r2SCAN+rVV10 gives TbInSb2 in P21/m, No. 11 (remark: 4f moments left out) a total magnetic moment per atom of 0.00 μB/atom.